Calculated properties

YAl2Si2 in P-3m1 was studied in r2SCAN meta-GGA, where its mean energy for a set of vacant lattice sites equals 0.96 eV.
Zn12SnSi5O24 in P1, No. 1 was studied in r2SCANh, where its net magnetization equals 0.00 Bohr magnetons per atom.
Within DFT (PBEsol), Ti8CN7 in Fm-3m is found to have a bulk modulus of 298 GPa.
Na12Co4GeO4(CO3)4(PO4)3 in P1, No. 1 was studied in r2SCAN+U, where its E_f equals -2.03 eV/atom.
Within HSE06 hybrid DFT, Ba3La2(CO3)5F2 in C2/m is found to have a theoretical bandgap of 6.39 eV.
Within r2SCAN meta-GGA, the (112) surface plane of HfWSi in Pnma, No. 62 is found to have a specific surface energy of 2.56 J/m2.
MnSn2Te4 in R-3m, No. 166 was studied in r2SCAN+rVV10, where its E_f equals -0.34 eV/atom.
The (011) surface of AuGa in Pnma was studied in RPBE, where its E_vac − E_F equals 4.14 eV.
Within r2SCAN meta-GGA, Ba2Mn2As2O in C2/m is found to have a maximum atomic magnetic moment μ_max of 3.62 μB, a net magnetization of 0.00 T and an E(lowest non-FM order) − E(FM) of -292 meV per magnetic atom.
Within HSEsol, ZnBeTe2 in P-4m2, No. 115 (without spin polarization) is found to have an average volume per atom of 24.8 Å³/atom.
A Mn(Sn) center in ordered CdSnSb0.5As1.5 in C2, No. 5 was studied in r2SCAN+rVV10, against HSE06's band edges, where its acceptor energy level E_A measured from the top of the valence band equals 0.06 eV and its ionization energy of the deepest defect level, measured from the nearer band edge equals 0.06 eV.
Within r2SCAN meta-GGA, DyAgTe2 in P-421m, No. 113 is found to have an E_f of -1.09 eV/atom.